Calculated properties

CaPbSn2O6 (space group P4/mmm) was studied in PBEsol, where its mean electron mass equals 0.24 m_e.

NaMgBO3 (space group C2/c) was studied in r2SCAN, where its calculated band gap equals 4.66 eV.

SnPbSSe (space group Pm) was studied in rev-vdW-DF2, where its volume equals 26.8 Å³/atom.

Within PBE, Ta2WN3 (space group P-6) (-1.5% [0001] uniaxial strain) is found to have a volume of 11.3 Å³/atom.

SnZr2NbO8 (space group P-4m2) was studied in PBEsol, where its energy of formation equals -2.80 eV/atom.

Within r2SCAN, L10 PtNi (pressure: 4 GPa) is found to have a density of states within about 0.2 eV of the Fermi level of 1.728 states/eV per atom.

Within PET-OMat-S (machine-learned potential), Mo5B6 (space group Cmmm) (+3% biaxial strain in the (010) plane) is found to have a volume of 10.3 Å³/atom.

Hf3C2N (space group C2/m) (+0.75% biaxial strain in the (010) plane) was studied in PBEsol, where its volume equals 12.1 Å³/atom.

ZnGa2SiO6 (space group I4/m) was studied in LDA, where its energy of formation equals -1.87 eV/atom.

MnFe2Co4Ni5 (space group Pmmm) (at 12 GPa) was studied in r²SCAN+rVV10, where its net moment equals 1.56 μB/atom.

Ni2AgCuAl2 (space group Amm2) (+3.6% biaxial strain in the (001) plane) was studied in PET-MAD-S 1.6 (machine-learned potential), where its volume equals 15.8 Å³/atom.

Within LDA, Pb3BrI5 (space group P3m1) is found to have a volume of 38.4 Å³/atom.

Within vdW-DF-cx+U, YGdV2O6 (space group P4/mmm) (with the lattice vectors of LaGdV2O6) (remark: doubtful) is found to have a net moment of 0.95 μB/atom.

ordered Hf0.25Zr0.75O2 (space group Amm2) was studied in PBEsol, where its calculated band gap equals 4.08 eV.

Within PBEsol, Pb2HfTiO6 (space group P4/mmm) is found to have an energy of formation of -2.48 eV/atom.

TaSi3Ge4 (space group P-43m) was studied in PET-OMat-S (machine-learned potential) (remark: without LO-TO splitting), where its top optical phonon equals 354 cm-1.

Within PET-MAD-S 1.6 (machine-learned potential), ordered Al0.75Ga0.25Bi (space group P-43m) (-1% (001) biaxial strain) is found to have a volume of 32.0 Å³/atom.

A 2D sheet of TiO2 (titania) was studied in PBE (remark: doubtful), where its mean distance to the nearest neighbour equals 1.818 Å, its height between the outermost atoms equals 3.847 Å, its lattice constant a equals 5.664 Å and its lattice constant b equals 6.256 Å.

CaWO4 (space group I41/a) (-3% biaxial strain in the (001) plane, other dimensions held) was studied in PBE, where its mean electron mass equals 3.61 m_e.

β-dimagnesium silicate (+1% [001] uniaxial strain) was studied in PET-OMAD-S (machine-learned potential), where its energy relative to the unstrained cell equals 0.659 meV/atom and its uniaxial stress, positive in tension equals 2.123 GPa.

Within r²SCAN+rVV10, Th2Cu (space group I4/mcm) (with the lattice vectors of Th2Au) is found to have a density of states within about 0.2 eV of the Fermi level of 1.192 states/eV per atom.

Within PBE, Hf2Ti2CN3 (space group Pmm2) is found to have an energy of formation of -1.50 eV/atom.

Within PBEsol, Li2CuCl3 (space group P-3m1) (remark: without LO-TO splitting) is found to have a top optical phonon of 392 cm-1.

Within Tersoff (force field), Ge2Si3 (space group R3m) (+2.4% biaxial strain in the (0001) plane) is found to have an energy relative to the unstrained cell of 14.74 meV/atom and a mean in-plane stress, positive in tension of 4.521 GPa.

PaOBr3 (protactinium(V) oxybromide) (space group C2/m) (applied [100]–[010] shear of +3.6%) was studied in CHGNet 0.3.0+D3(BJ) (machine-learned potential), where its lowest optical phonon at the zone centre (negative if imaginary) equals 21.25 cm⁻¹.

TiMo2CrB4 (space group Amm2) was studied in PET-OMat-S (machine-learned potential), where its lowest optical phonon at the zone centre (negative if imaginary) equals 194.9 cm⁻¹.

tetragonal K2SnCl6 (space group P4/mnc) (-1.5% uniaxial strain along [001]) was studied in rSCAN, where its mean electron mass equals 0.60 m_e.

ZrCuSi2 (space group P4/nmm) (-3% (001) biaxial strain) was studied in AM05, where its volume equals 14.6 Å³/atom.

CHf2O6 (space group C2) was studied in PBEsol, where its hole mass (harmonic mean over directions) equals 2.784 m_e.

FeB-type YNi (space group Pnma) was studied in PET-OMat-S (machine-learned potential), where its energy of formation equals -0.44 eV/atom.

TiTaCN (space group P4/mmm) was studied in r2SCAN, where its lowest optical phonon at the zone centre (negative if imaginary) equals 212.4 cm⁻¹.

Hg2MgS2Se (space group I-4m2) was studied in PBEsol (remark: doubtful: the gap is so narrow that the bands may be inverted), where its mean electron mass equals 0.04 m_e.